DFT (r2SCAN) predicts that MgCu₄Sn intermetallic (No. 216) (+2% (001) biaxial strain) has a lowest optical phonon at the zone centre (negative if imaginary) of 72.77 cm⁻¹.
DFT-PBEsol gives SrAgGa intermetallic (No. 44) a lowest optical phonon at the zone centre (negative if imaginary) of 79.68 cm⁻¹, an electron-phonon coupling constant λ of 0.329 and an electrons' mean free path at 300 K of 7.337 nm.